Simulation summary

formula  symmetry  case  theory  remark  result
GeO2  Pna21  neutral H interstitial, 24-atom cell, O-rich  HSE06  doubtful: it includes the strain energy of another functional's geometry  formation energy 2.22 eV
In5AlAs3Sb3  Pm, no. 6  neutral As vacancy (V_{As}) (site 1 of 3), 24-atom supercell, elemental reference states  r2SCAN+D3(BJ)-ATM  -  formation energy 2.46 eV
In4Ga2P3As3  Pm, no. 6  neutral In vacancy (V_{In}) (site 3 of 4), 24-atom supercell, elemental reference states  BLYP  doubtful: it includes the strain energy of another functional's geometry  formation energy 1.72 eV
YRhGe  Pnma, no. 62  neutral Ge-on-Rh antisite (Ge_{Rh}), 24-atom supercell, elemental reference states  SOGGA11  doubtful: it includes the strain energy of another functional's geometry  formation energy 1.22 eV
Ge2Sb4S3Te5  Cm, no. 8  Se-for-S substitution (Se_{S}) (site 1 of 3), site fraction 1/9  optB88-vdW  -  calculated gap between the highest occupied and lowest unoccupied levels 0.018 eV
ScNiP (001) surface  Pnma, no. 62  slab thickness = 3.5 Å  HSE06  -  calculated band gap E_g 0.00 eV
Sc3IrGa3  C2/m, no. 12  -  HSE06  -  DOS near E_F (about ±0.4 eV) 0.467 states/eV per atom
Ca2AgIn  Fm-3m, no. 225  -  HSE06  -  DOS near E_F (about ±0.4 eV) 0.523 states/eV per atom
Zr3IrRhAuZn3  P3  Ag substituting for Ir, 1 in 6  HSE06  -  DOS near E_F (about ±0.4 eV) 0.518 states/eV per atom
Ag7Al3  Pmm2, no. 25  -  PET-MAD-S 1.6 (machine-learned potential)  -  frequency of the lowest Γ-point optical mode (negative values denote imaginary frequencies) 28.23 cm⁻¹
Mg4MnPd5  P4/mmm  -  GGA-PBEsol  not the ground state  cell volume per atom 15.3 Å³/atom
ordered Mn3Al0.75Ga0.25  Im-3m, no. 229  -  GGA-PBEsol  -  DOS near E_F (about ±0.4 eV) 1.364 states/eV per atom; spin polarization near the Fermi level 39.19 %; max. atomic spin moment m_s 1.494 μ_B; magnetocrystalline anisotropy energy E_MCA (positive favors an easy axis) 0.000 meV atom⁻¹; magnetocrystalline anisotropy energy density (positive for an easy axis) 0.000 MJ/m³; μ_orb of the most magnetic element 0.009 μ_B